{"formula": "14H-silicon carbide", "sg": "#156", "case": "+1.5% (10-10) biaxial strain, out-of-plane dimension fixed", "xc": "EDIP (force field)", "E_strained − E_unstrained [meV/atom]": 8.052, "average of the two in-plane principal stresses (tension taken as positive) [GPa]": 8.148}
{"formula": "AlIrTh", "sg": "#189", "xc": "LAK", "remark": "doubtful: it includes the strain energy of another functional's geometry", "formation enthalpy [eV per atom]": -1.10}
{"formula": "CdIn2Se2Te2", "sg": "Aem2", "xc": "MACE-MPA-0 (machine-learned potential)", "volume per atom [Å3/atom]": 34.0}
{"formula": "AgNi", "sg": "#65", "xc": "PBEsol", "volume per atom [Å3/atom]": 13.7}